DFT results

According to DFT-r2SCAN, NbVC2 in R-3m (remark: metallic, and in good metals electrons carry most of the heat) has an electronic thermal conductivity at room temperature from the Wiedemann–Franz law (PBEsol) of 23 W/mK, a Pugh's ratio B/G of 1.32, a vl of 9.09 km s⁻¹, a transverse sound velocity of 5.58 km s⁻¹, a vm of 6.15 km s⁻¹, a ΘD of 847 K and a κ_min of 2.4 W/mK.
According to DFT-r2SCAN, Ru2Ir in Pnma has an average Bader volume of Ru of 13.0 Å^3 and an average Bader volume of Ir of 15.1 Å^3.
According to r²SCAN+rVV10, C8H6CuN3 in P21/c has a minimum carbon–hydrogen bond distance d_min of 1.08 Å, a minimum carbon–nitrogen bond distance d_min of 1.34 Å, a NN C–C separation of 1.38 Å and a minimum copper–nitrogen bond distance d_min of 1.90 Å.
According to DFT-r2SCAN, YIrSn in Pnma has a plasma frequency of 3.87 eV, an rms band velocity at the Fermi level of 5.02 ×10⁵ m/s, a λ × ρ0 of 17.7 ×10⁻¹⁶ Ω m², a minimum plasma frequency of 2.98 eV, an ωp,max of 4.40 eV and an electrical resistivity times electron mean free path (ρ·λ) for transport along the best axis of 13.4 ×10⁻¹⁶ Ω m².